crystal  symmetry  system  method  remark  result
amorphous InGaZnO4  -  In atom (neighbours O at 2.10, 2.13, 2.15, 2.23, 2.26 and 2.40 Å; nearest metal Zn at 3.07 Å; 4.02 Å from the defect) at an O vacancy holding one H (charge 0; as H on metal; the missing O was bonded to 1 In, 1 Ga and 1 Zn; nearest metals Ga at 1.6 Å, In at 1.8 Å, Ga at 2.6 Å, Ga at 3.5 Å and Ga at 3.6 Å)  HSE06 on r²SCAN geometries  a learned potential made the glass; the structure isn't a minimum in HSE06; this form is never the stable one in HSE06  net s spin on the atom (in its PAW sphere) 0.002 electrons; net p spin on the atom (in its PAW sphere) 0.001 electrons; net d spin on the atom (in its PAW sphere) 0.001 electrons
Al3Ti  I4/mmm  interstitial Cl, D022 structure  RPBE + defect scattering theory  not checked against measurements; a host atom left its site as it relaxed  residual resistivity in the dilute limit (averaged over directions) 17.4 μΩ cm per at.%
the gas-phase ion-pair formation e⁻ + Ge(O)Me2 → GeMe2⁺ + O⁻ + e⁻  -  -  ωB97M-V//ωB97X-D3(BJ)  not checked against measurements; unsure, as CCSD(T) disagrees  thermochemical threshold energy at 0 K 11.03 eV
bare (110) face of NiAl  -  N atom (bonded to N and C, and to Al of the surface) of intact adsorbed benzotriazole, coverage = 1.08/nm2  r²SCAN ΔSCF on r²SCAN+rVV10 geometries  its lab check passed, but had no case like this  core-level N 1s binding energy (from the Fermi level, calibrated to one measured line) 399.53 eV
gas-phase reaction InH2(NiPr2) → InH2(NHiPr) + propene  -  -  ωB97M(2)//PBE0-D3(BJ)  not checked against measurements  activation enthalpy at 298 K (one step) 267.1 kJ/mol
tungstenite (tungsten disulfide)  P63/mmc, #194  Ir dopant on a W site (IrW)  hybrid DFT (HSE06)  spin-orbit coupling matters here, and is left out; less sure for a partly filled d or f shell  transition level above valence band (+1/0) 0.30 eV; transition level below conduction band (+1/0) 1.29 eV; transition level above valence band (0/-1) 0.72 eV; transition level below conduction band (0/-1) 0.87 eV
single gas-phase pair of neutral Mn and Se atoms  -  lowest state found, E(AB) − E(A) − E(B)  scalar-relativistic ωB97M-V  not checked against measurements  interaction energy (1.2 Å apart) 43.13 eV; interaction energy (1.3 Å apart) 27.10 eV; interaction energy (1.4 Å apart) 16.54 eV; interaction energy (1.5 Å apart) 9.711 eV; interaction energy (1.6 Å apart) 5.072 eV; interaction energy (1.8 Å apart) 0.063 eV
4H-SiC  P63mc  B on C's site, 4H polytype, quasi-cubic (k) C site, charge -1, no free-carrier scattering, 1e20 defects/cm³, averaged over directions  HSE06 (partly with r²SCAN force constants) + T-matrix and Boltzmann transport  the same calculation in r2SCAN missed its lab check on dopants that give free carriers; the change in the bonds probably reaches beyond the atoms calculated  lattice thermal conductivity at 300 K (with only the defect's mass change) 471 W/(m K)
HfZrO4  Pc  Mg on Hf's site, net spin 1 μB at charge +1 and 0 μB at charge 0, in a metastable form at charge 0  hybrid DFT (HSE06)  the same atoms are lower as another defect; from an extrapolated curve; such barriers missed their lab check, and real ones can be far lower  Marcus capture barrier (electron capture at charge +1) 2.12 eV
α-cristobalite SiO2(101) with 4.9 single silanols per nm²  -  surface O atom (bonded to Si, and to Si of the adsorbate; 0.3 Å below the adsorbate-free surface's top heavy atom) beside the adsorbed product of the step O-SiMe3* + SiH2Cl2 → O-SiH2Cl* + SiMe3Cl (earlier: SiMe3(NMe2) binds at O-H and loses NMe2 as HNMe2), coverage 0.61 per nm²  r²SCAN ΔSCF on r²SCAN+rVV10 geometries  its lab check passed, but had no case like this; the product may have lower forms  core-level O 1s binding energy (from the vacuum level of the adsorbate-free surface, calibrated to one measured line) 538.22 eV; core-level O 1s binding-energy shift (relative to the substrate's own line) 0.24 eV; initial-state part of the O 1s shift (relative to the substrate's own line) 0.23 eV; final-state (screening) part of the O 1s shift (relative to the substrate's own line) 0.01 eV
NH3 adsorbed on bare Ge(111), with adatoms and rest atoms (2×2)  -  molecular adsorption, coverage 0.60 nm⁻²  HSE06-D3//r²SCAN+rVV10  the same calculation in r2SCAN+rVV10 missed its lab check; a bond of the surface opens  adsorption energy (negative if bound) -0.71 eV
single Mo atom on suspended single-layer 1T-PtS2 with one V_S in the top face  -  -  r²SCAN+rVV10  not checked against measurements; assumes that the spin changes freely; leaving the opening costs more; a lower state that displaces an atom of the sheet isn't counted  barrier to pass through the sheet from its deepest site 2.07 eV
aqueous conversion of [VO(C6H5O2)(OH)2] (tetrahedral, singlet, ligand bound by 1 phenolic O, protonated at phenolic O) to [VO(C6H4O2)(OH)(H2O)2] (octahedral, singlet, ligand bound by 2 phenolic O)  -  balanced by liquid water; ligand, in any protonation state: catecholate  LC-ωPBE-D3(BJ)/SMD//B3LYP-D4 with no outer waters  not checked against measurements  standard Gibbs energy change at 25 °C 33.0 kJ/mol
Al-doped 3C-SiC (F-43m) with 3.7% of the Si sites substituted (1.8×10²¹ cm⁻³)  -  periodic charge-neutral doping, pristine r2SCAN lattice constants, SOC not included  HSE06 on r²SCAN geometries  this method missed its lab check  optical effective mass of the holes 0.740 m_e; unscreened plasma energy 1.83 eV
rutile TiO2 supercell (8 formula units) with 5 Sn substituting for Ti  -  one quasi-random cell, stress-free, space group Imm2, the ideal rutile cell's axes a ≤ b, single domain at 0 K and fixed strain  DFT (LDA)  the same calculation in r2SCAN+rVV10 missed its lab check; the cell is polar, so this may be a frozen ferroelectric's response; undoped rutile TiO2 comes out much too soft  mean static permittivity 37.9; static permittivity along a 44.6; static permittivity along b 44.6; static permittivity along c 24.5
amorphous oxide with a metal composition of In:Ga:Zn = 2:2:1  -  In atom (bonded to 6 O at 2.07 to 2.34 Å), sample 1, generated by quenching, no defect introduced  HSE06 on r²SCAN geometries  such values missed their lab check, which had only other elements; a learned potential made the glass; the sign means little, as η is near 1  quadrupole coupling C_Q of ¹¹⁵In -171 MHz
clean copper (111) surface  -  reaction [C5H4N]* + Ru(EtCp)2 → EtCp* + [C5H4N]Ru(EtCp)* (Ru(EtCp)2 = bis(ethylcyclopentadienyl)ruthenium) at a full inhibitor layer of pyridine (bound by pyridine → C5H4N* + ½ H2; 4.7 per nm²), supercell area of 1.48 nm²  optB88-vdW//r²SCAN+rVV10  not checked against measurements; from a constrained structure, not a true saddle  transition-state energy (relative to the separated reactants) 5.44 eV; activation barrier (from the adsorbed state) 6.19 eV
ZrO2:Ce (Pca2₁, Ce on 6.25% of cation sites)  -  (111) epitaxial film, biaxial strain of 0%, alloy modelled by one Zr30Ce2O64 SQS, spatially uniform switching where the spacer layers turn polar and the polar layers turn into spacers  DFT (r2SCAN)  the same calculation in r2SCAN+rVV10 missed its lab check; real films switch at far lower fields  intrinsic coercive field from the path's steepest slope (forward) 8.3 MV/cm; intrinsic coercive field from the path's steepest slope (backward) 8.3 MV/cm
gallium arsenide (GaAs)  F-43m, #216  (110)[001] shear loading, all other σij = 0  DFT (r2SCAN)  -  lowest phonon frequency (over a small supercell's wavevectors without the translations, negative if imaginary, at 28% shear strain) 1.64 THz
a-TiO2 with a surface OH coverage of 4.1 per nm²  -  reaction [C4H9S]* + Hf(NMe2)4 → NMe2* + [C4H9S]Hf(NMe2)3 (Hf(NMe2)4 = tetrakis(dimethylamido)hafnium) at a full inhibitor layer of butanethiol (bound by BuSH + OH* → C4H9S* + H2O; 2.7 per nm²), less one molecule per cell,, supercell area of 1.46 nm²  rev-vdW-DF2//r²SCAN+rVV10  not checked against measurements; one patch of a glass that a learned potential made  reaction energy (from the separated reactants to the separated products) -0.04 eV
GaN in the NaCl (B1) structure containing 45.8% scandium on the metal sites  -  zero pressure, one Ga26Sc22N48 SQS  DFT (LDA)  -  lattice constant a 4.309 Å
reaction Mo(CH2CHCH2)Cp(CO)2* → Mo(CH2CHCH)Cp(CO)2* + H* on Mo(110) precovered with 1.7 (Cp) per nm²  -  A = 1.75 nm²  rev-vdW-DF2  this method missed its lab check on clean surfaces' barriers; an adsorbed state may be short-lived; no saddle, as the path falls straight to the products  energy of the proposed path's top above the adsorbed reactant 0.17 eV
amorphous Ga-Zn oxide (Ga:Zn = 5:1)  -  Ga atom (bonded to 4 O; 3.81 Å from the defect) at interstitial H (charge -1; as a hydroxyl; nearest metals Zn at 2.4 Å, Ga at 2.4 Å, Ga at 2.9 Å, Ga at 3.1 Å and Ga at 3.6 Å)  HSE06 on r²SCAN geometries  such values missed their lab check; a learned potential made the glass; metals trap two of the electrons, and in HSE06 such forms are almost never as stable as charge +1; includes a lasting rearrangement of the glass  quadrupole coupling C_Q of ⁷¹Ga 32.1 MHz
atomic H/InAs(110), clean surface  -  adsorbate loading of 0.64 per nm²  HSE06-D3//r²SCAN+rVV10  the same calculation in r2SCAN+rVV10 missed its lab check  adsorption energy (negative if bound) -1.72 eV; adsorption energy (against half a free H2 molecule) 0.55 eV
gaseous GaH(NH3)  -  name: amminehydridogallium  B2GP-PLYP-D3(BJ)//ωB97X-D3(BJ)  not checked against measurements; the ion is at best metastable; a dipole-bound anion wouldn't show in this basis  adiabatic electron affinity (the anion is in loosely held pieces) -0.13 eV
amorphous oxide with a metal composition of In:Ga:Zn = 1:1:2  -  Ga atom (bonded to 4 O; 3.41 Å from the defect) at an O vacancy (charge 0; the missing O was bonded to 1 In and 2 Ga; nearest metals Ga at 1.5 Å, Ga at 1.6 Å, In at 2.3 Å, Zn at 3.1 Å and Ga at 3.4 Å)  HSE06 on r²SCAN geometries  such values missed their lab check; a learned potential made the glass  quadrupole coupling C_Q of ⁷¹Ga -4.3 MHz
β-Si3N4(0001) (6.0 NH2/nm², 6.0 NH/nm²)  -  Zr atom (in C9H17N2Zr; bonded to 2 N and 5 C, and to N of the surface) of the adsorbed product of the step N-H* + ZrCp(NMe2)3 → N-Zr(C5H5)(NMe2)2* + HNMe2, coverage = 0.67/nm2  HSE06 ΔSCF on r²SCAN+rVV10 geometries  its lab check passed, but had no case like this; its calibration, in a metal, may not carry over; the product may have lower forms; less sure for a transition metal in a compound  core-level Zr 3d5/2 binding energy (from the vacuum level of the adsorbate-free surface, calibrated to one measured line) 184.57 eV
transition state for gas-phase ligand exchange between RhF6 and Al(CH3)3 to give Rh(CH3)F5 and Al(CH3)2F  -  quartet path, step 2 of 2  ωB97X-D3(BJ)  -  magnitude of the imaginary frequency 250 cm-1; F-Al distance (additional bond between the two reactants) 1.86 Å; F-Al Mayer bond order (additional bond between the two reactants) 0.48; total Hirshfeld charge on the first reactant's atoms -0.30 e; net spin population on the first reactant's atoms 2.34
In-Zn-O in the amorphous phase (In:Zn at. ratio 1:5)  -  Zn atom (neighbours O at 1.89, 1.98 and 2.20 Å; H at 1.58 Å; nearest metal Zn at 2.56 Å; 1.58 Å from the defect) at an O vacancy holding two H (charge 0; as two H on metals; the missing O was bonded to 1 In and 3 Zn; nearest metals Zn at 2.0 Å, Zn at 2.1 Å, In at 2.4 Å, Zn at 2.6 Å and Zn at 2.6 Å)  HSE06 on r²SCAN geometries  such values missed their lab check; a learned potential made the glass  quadrupole coupling C_Q of ⁶⁷Zn 35.4 MHz; field-gradient asymmetry η 0.65
amorphous oxide with a metal composition of In:Ga:Zn = 3:1:2  -  Ga atom (bonded to 4 O at 1.82 to 1.89 Å), sample 7, generated by quenching, no defect introduced  HSE06 on r²SCAN geometries  such values missed their lab check; a learned potential made the glass  quadrupole coupling C_Q of ⁷¹Ga 8.9 MHz
Ga-Zn-O in the amorphous phase (Ga:Zn at. ratio 1:2)  -  O atom (bonded to 1 Ga and 2 Zn; to 1 Ga and 3 Zn without the defect; 1.64 Å from the defect) at interstitial H (charge -1; as a hydroxyl; nearest metals Ga at 2.3 Å, Ga at 2.5 Å, Ga at 2.6 Å, Zn at 3.1 Å and Zn at 3.1 Å)  DFT (r2SCAN)  not checked against measurements; a learned potential made the glass; metals trap two of the electrons, and in HSE06 such forms are almost never as stable as charge +1; without the cell's charged background, about 0.2 eV higher per unit of positive charge; with the core hole its sign may differ  initial-state O 1s binding-energy shift (relative to its element's mean in the defect-free film) -0.27 eV; initial-state O 1s binding-energy shift (relative to the same atom without the defect) -1.31 eV
AlMo3  Pm-3n, #223  freestanding (111) thin film (t = 0.46 nm), 7-atomic-layer slab with two Al-terminated surfaces  PBEsol on rescaled r²SCAN geometries  this method missed its lab check on elements' work functions  work function 4.05 eV